First-principles data

Within Boltzmann equation in r2SCAN+rVV10, silicon monotelluride in Cmc21, No. 36 is found to have a r2SCAN BTE coherent share of κ_lat at 300 K of 0.00 %, a r2SCAN+rVV10 anisotropy ratio (max/min) of the lattice thermal conductivity at 300 K of 8.8, a 300 K lattice thermal conductivity (LTC) in the lowest-κ direction from r2SCAN Boltzmann transport calculations of 1.58 W/m·K, a mode-averaged phonon linewidth normalized by frequency at 300 K in r2SCAN with van der Waals corrections of 0.8 % and an isotropic average of the lattice thermal conductivity tensor at 300 K (Boltzmann transport, r2SCAN meta-GGA) of 9.58 W/m·K.
BiCdO3 in R3, No. 146 was studied in Boltzmann equation in r2SCAN, where its r2SCAN BTE coherent share of κ_lat at 300 K equals 14.00 %, its r2SCAN Boltzmann-transport lattice thermal conductivity anisotropy (highest/lowest direction) at 300 K equals 1.36, its 300 K lattice thermal conductivity (LTC) in the lowest-κ direction from r2SCAN Boltzmann transport calculations equals 2.27 W/m·K, its mean relative phonon linewidth at 300 K (BTE, r2SCAN) equals 4.80 % and its isotropic average of the lattice thermal conductivity at 300 K at the r2SCAN level equals 2.81 W/m·K.
YCu2ScTe4 in P2/m was studied in Boltzmann equation in r2SCAN+rVV10, where its r2SCAN BTE coherent share of κ_lat at 300 K equals 9.89 %, its r2SCAN Boltzmann-transport lattice thermal conductivity anisotropy (highest/lowest direction) at 300 K equals 1.82, its 300 K lattice thermal conductivity (LTC) in the lowest-κ direction from r2SCAN Boltzmann transport calculations equals 1.33 W/m·K, its mean relative phonon linewidth at 300 K (BTE, r2SCAN) equals 3.94 % and its isotropic average of the lattice thermal conductivity tensor at 300 K (Boltzmann transport, r2SCAN meta-GGA) equals 1.81 W/m·K.
Within Boltzmann equation in r2SCAN, Ag2In2TeSe3 in C2, No. 5 is found to have a r2SCAN BTE coherent share of κ_lat at 300 K of 10.44 %, a lattice thermal conductivity anisotropy κ_max/κ_min at 300 K (r2SCAN) of 1.16, a minimum over directions of the r2SCAN lattice thermal conductivity (LTC) at 300 K of 0.88 W/m·K, an average frequency-normalised phonon broadening at 300 K at the r2SCAN level of 6.2 % and an isotropic average of the lattice thermal conductivity tensor at 300 K (Boltzmann transport, r2SCAN meta-GGA) of 0.96 W/m·K.
ordered Ga0.5Al0.5P in P-4m2, No. 115 was studied in Boltzmann equation in r2SCAN+rVV10, where its r2SCAN BTE coherent share of κ_lat at 300 K equals 0.09 %, its r2SCAN Boltzmann-transport lattice thermal conductivity anisotropy (highest/lowest direction) at 300 K equals 1.30, its 300 K lattice thermal conductivity (LTC) in the lowest-κ direction from r2SCAN Boltzmann transport calculations equals 44.71 W/m·K, its mode-averaged phonon linewidth normalized by frequency at 300 K in r2SCAN with van der Waals corrections equals 0.5 % and its isotropic average of the lattice thermal conductivity tensor at 300 K (Boltzmann transport, r2SCAN meta-GGA) equals 53.68 W/m·K.
Cd2Sn2As3P in C2 was studied in Boltzmann equation in r2SCAN+rVV10, where its r2SCAN BTE coherent share of κ_lat at 300 K equals 1.00 %, its r2SCAN Boltzmann-transport lattice thermal conductivity anisotropy (highest/lowest direction) at 300 K equals 1.10, its 300 K lattice thermal conductivity (LTC) in the lowest-κ direction from r2SCAN Boltzmann transport calculations equals 7.80 W/m·K, its mode-averaged phonon linewidth normalized by frequency at 300 K in r2SCAN with van der Waals corrections equals 1.3 % and its isotropic average of the lattice thermal conductivity tensor at 300 K (Boltzmann transport, r2SCAN meta-GGA) equals 8.20 W/m·K.
Rb2SnTe5 in I4/mcm, No. 140 was studied in Boltzmann equation in r2SCAN+rVV10, where its r2SCAN BTE coherent share of κ_lat at 300 K equals 18.00 %, its r2SCAN Boltzmann-transport lattice thermal conductivity anisotropy (highest/lowest direction) at 300 K equals 1.84, its 300 K lattice thermal conductivity (LTC) in the lowest-κ direction from r2SCAN Boltzmann transport calculations equals 0.52 W/m·K, its mean relative phonon linewidth at 300 K (BTE, r2SCAN) equals 2.80 % and its mean phonon thermal conductivity κ_ph at 300 K calculated using r2SCAN with van der Waals corrections equals 0.67 W/m·K.
Within Boltzmann equation in r2SCAN, CaLaMgTaO6 in Pc, No. 7 is found to have a r2SCAN BTE coherent share of κ_lat at 300 K of 14.33 %, a lattice thermal conductivity anisotropy κ_max/κ_min at 300 K (r2SCAN) of 1.23, a minimum over directions of the r2SCAN lattice thermal conductivity (LTC) at 300 K of 3.00 W/m·K, an average frequency-normalised phonon broadening at 300 K at the r2SCAN level of 2.6 % and an isotropic average of the lattice thermal conductivity tensor at 300 K (Boltzmann transport, r2SCAN meta-GGA) of 3.36 W/m·K.
AgMg2GaS4 in I-42m, No. 121 was studied in Boltzmann equation in r2SCAN, where its r2SCAN BTE coherent share of κ_lat at 300 K equals 4.52 %, its r2SCAN Boltzmann-transport lattice thermal conductivity anisotropy (highest/lowest direction) at 300 K equals 1.16, its 300 K lattice thermal conductivity (LTC) in the lowest-κ direction from r2SCAN Boltzmann transport calculations equals 3.19 W/m·K, its average frequency-normalised phonon broadening at 300 K at the r2SCAN level equals 2.0 % and its isotropic average of the lattice thermal conductivity tensor at 300 K (Boltzmann transport, r2SCAN meta-GGA) equals 3.52 W/m·K.
Within Boltzmann equation in r2SCAN+rVV10, CBTS in P3121, No. 152 is found to have a r2SCAN BTE coherent share of κ_lat at 300 K of 9.45 %, a r2SCAN Boltzmann-transport lattice thermal conductivity anisotropy (highest/lowest direction) at 300 K of 1.03, a 300 K lattice thermal conductivity (LTC) in the lowest-κ direction from r2SCAN Boltzmann transport calculations of 2.06 W/m·K, a mean relative phonon linewidth at 300 K (BTE, r2SCAN) of 3.85 % and an isotropic average of the lattice thermal conductivity tensor at 300 K (Boltzmann transport, r2SCAN meta-GGA) of 2.10 W/m·K.
Within Boltzmann equation in r2SCAN, CuGeAsS in R3m, No. 160 is found to have a r2SCAN BTE coherent share of κ_lat at 300 K of 0.55 % and a mean relative phonon linewidth at 300 K (BTE, r2SCAN) of 1.35 %.
Within Boltzmann equation in r2SCAN+rVV10, Rb2SnAs2 in Ibam, No. 72 is found to have a r2SCAN BTE coherent share of κ_lat at 300 K of 12.37 %, a r2SCAN+rVV10 anisotropy ratio (max/min) of the lattice thermal conductivity at 300 K of 2.34, a minimum over directions of the lattice thermal conductivity (LTC) at 300 K using r²SCAN with a dispersion correction of 0.58 W/m·K, a mode-averaged phonon linewidth normalized by frequency at 300 K in r2SCAN with van der Waals corrections of 3.8 % and an isotropic average of the lattice thermal conductivity tensor at 300 K (Boltzmann transport, r2SCAN meta-GGA) of 0.87 W/m·K.
CuCdGaS3 in Cm, No. 8 was studied in Boltzmann equation in r2SCAN, where its r2SCAN BTE coherent share of κ_lat at 300 K equals 1.54 %, its r2SCAN Boltzmann-transport lattice thermal conductivity anisotropy (highest/lowest direction) at 300 K equals 1.35, its 300 K lattice thermal conductivity (LTC) in the lowest-κ direction from r2SCAN Boltzmann transport calculations equals 5.36 W/m·K, its mean relative phonon linewidth at 300 K (BTE, r2SCAN) equals 2.40 % and its isotropic average of the lattice thermal conductivity at 300 K at the r2SCAN level equals 6.2 W/m·K.
CaZnO2 in Pna21, No. 33 was studied in Boltzmann equation in r2SCAN, where its r2SCAN BTE coherent share of κ_lat at 300 K equals 7.09 %, its r2SCAN Boltzmann-transport lattice thermal conductivity anisotropy (highest/lowest direction) at 300 K equals 1.37, its minimum over directions of the r2SCAN lattice thermal conductivity (LTC) at 300 K equals 5.58 W/m·K, its mean relative phonon linewidth at 300 K (BTE, r2SCAN) equals 2.75 % and its isotropic average of the lattice thermal conductivity tensor at 300 K (Boltzmann transport, r2SCAN meta-GGA) equals 6.51 W/m·K.
Cd2Sn2Sb3As in C2, No. 5 was studied in Boltzmann equation in r2SCAN+rVV10, where its r2SCAN BTE coherent share of κ_lat at 300 K equals 1.71 % and its mean relative phonon linewidth at 300 K (BTE, r2SCAN) equals 1.98 %.
Within Boltzmann equation in r2SCAN, alpha-zirconium sulfate is found to have a r2SCAN BTE coherent share of κ_lat at 300 K of 45.89 %, a lattice thermal conductivity anisotropy κ_max/κ_min at 300 K (r2SCAN) of 1.23, a minimum over directions of the r2SCAN lattice thermal conductivity (LTC) at 300 K of 1.21 W/m·K, an average frequency-normalised phonon broadening at 300 K at the r2SCAN level of 6.5 % and an isotropic average of the lattice thermal conductivity tensor at 300 K (Boltzmann transport, r2SCAN meta-GGA) of 1.32 W/m·K.
magnesium diselenite in Pbcn, No. 60 was studied in Boltzmann equation in r2SCAN, where its r2SCAN BTE coherent share of κ_lat at 300 K equals 12.62 % and its mean relative phonon linewidth at 300 K (BTE, r2SCAN) equals 2.19 %.
Within Boltzmann equation in r2SCAN, sodium monophosphide in P212121, No. 19 is found to have a r2SCAN BTE coherent share of κ_lat at 300 K of 27.18 %, a r2SCAN Boltzmann-transport lattice thermal conductivity anisotropy (highest/lowest direction) at 300 K of 1.55, a 300 K lattice thermal conductivity (LTC) in the lowest-κ direction from r2SCAN Boltzmann transport calculations of 0.87 W/m·K, a mean relative phonon linewidth at 300 K (BTE, r2SCAN) of 4.65 % and an isotropic average of the lattice thermal conductivity tensor at 300 K (Boltzmann transport, r2SCAN meta-GGA) of 1.04 W/m·K.
cubic magnesium silicide was studied in Boltzmann equation in r2SCAN, where its r2SCAN BTE coherent share of κ_lat at 300 K equals 1.00 %, its r2SCAN Boltzmann-transport lattice thermal conductivity anisotropy (highest/lowest direction) at 300 K equals 1.00, its 300 K lattice thermal conductivity (LTC) in the lowest-κ direction from r2SCAN Boltzmann transport calculations equals 12.44 W/m·K, its mean relative phonon linewidth at 300 K (BTE, r2SCAN) equals 1.40 % and its isotropic average of the lattice thermal conductivity at 300 K at the r2SCAN level equals 12.44 W/m·K. In the lab, Mg2Si (Fm-3m) shows a thermal conductivity of 7.91 W/(m K).
Zn2OSe in I-42d, No. 122 was studied in Boltzmann equation in r2SCAN, where its r2SCAN BTE coherent share of κ_lat at 300 K equals 1.43 %, its r2SCAN Boltzmann-transport lattice thermal conductivity anisotropy (highest/lowest direction) at 300 K equals 1.13, its 300 K lattice thermal conductivity (LTC) in the lowest-κ direction from r2SCAN Boltzmann transport calculations equals 10.82 W/m·K, its mean relative phonon linewidth at 300 K (BTE, r2SCAN) equals 1.04 % and its isotropic average of the lattice thermal conductivity at 300 K at the r2SCAN level equals 11.3 W/m·K.
Within Boltzmann equation in r2SCAN, Ta2Ni3Se8 in Pbam, No. 55 is found to have a r2SCAN BTE coherent share of κ_lat at 300 K of 0.96 %, a r2SCAN Boltzmann-transport lattice thermal conductivity anisotropy (highest/lowest direction) at 300 K of 8.18, a 300 K lattice thermal conductivity (LTC) in the lowest-κ direction from r2SCAN Boltzmann transport calculations of 2.33 W/m·K, a mean relative phonon linewidth at 300 K (BTE, r2SCAN) of 0.82 % and an isotropic average of the lattice thermal conductivity tensor at 300 K (Boltzmann transport, r2SCAN meta-GGA) of 8.38 W/m·K.
Within Boltzmann equation in r2SCAN, enargite-type copper selenophosphate is found to have a r2SCAN BTE coherent share of κ_lat at 300 K of 4.35 %, a r2SCAN Boltzmann-transport lattice thermal conductivity anisotropy (highest/lowest direction) at 300 K of 1.27, a 300 K lattice thermal conductivity (LTC) in the lowest-κ direction from r2SCAN Boltzmann transport calculations of 2.70 W/m·K, a mean relative phonon linewidth at 300 K (BTE, r2SCAN) of 3.34 % and an isotropic average of the lattice thermal conductivity at 300 K at the r2SCAN level of 2.99 W/m·K.
germanium monosulfide in Cmcm, No. 63 was studied in Boltzmann equation in r2SCAN+D4, where its r2SCAN BTE coherent share of κ_lat at 300 K equals 0.78 %, its mean phonon thermal conductivity κ_ph at 300 K calculated using r2SCAN with van der Waals corrections equals 8.5 W/m·K, its mean relative phonon linewidth at 300 K (BTE, r2SCAN) equals 1.78 %, its 300 K lattice thermal conductivity (LTC) in the lowest-κ direction from r2SCAN Boltzmann transport calculations equals 1.09 W/m·K and its r2SCAN Boltzmann-transport lattice thermal conductivity anisotropy (highest/lowest direction) at 300 K equals 13.43. Experiment gives GeS (Pnma) a thermal conductivity of 2 W/(m K) (single crystal, 298 K, approximate).
Within Boltzmann equation in r2SCAN, CuGa3As2Te2 in P-4m2 is found to have a r2SCAN BTE coherent share of κ_lat at 300 K of 0.42 %, a r2SCAN Boltzmann-transport lattice thermal conductivity anisotropy (highest/lowest direction) at 300 K of 1.62, a 300 K lattice thermal conductivity (LTC) in the lowest-κ direction from r2SCAN Boltzmann transport calculations of 9.42 W/m·K, a mean relative phonon linewidth at 300 K (BTE, r2SCAN) of 0.68 % and an isotropic average of the lattice thermal conductivity tensor at 300 K (Boltzmann transport, r2SCAN meta-GGA) of 13.34 W/m·K.